1. Ca2IrSi (space group Amm2, #38): PET-OMAD-S (machine-learned potential) V/N 23 Å³ per atom
2. Ga4As3Bi (space group Amm2, #38): vdW-DF-cx V/N 26 Å³ per atom
3. CsRbZn2I6 (space group Cm, #8): HSE06 V/N 49 Å³ per atom
4. CeSn3O8 (space group Pm-3m, #221): HSE06 V/N 11 Å³ per atom